Crystal & Symmetry & System & Functional & Remark & Defect formation energy ΔH$_{D}$,q (q = +1, E$_{F}$ = E$_{V}$) [eV] & Formation energy (E$_{F}$ = E$_{g}$/2) [eV] \\
\hline
zinc-blende InAs & F-43m & Ge on In's site, in the growth that favours it most, with chemical potentials relative to the elements of -0.04 eV for Ge and -0.66 eV for In & r2SCAN+rVV10 with HSE06 band edges & not checked against measurements & -0.15 & 0.06 \\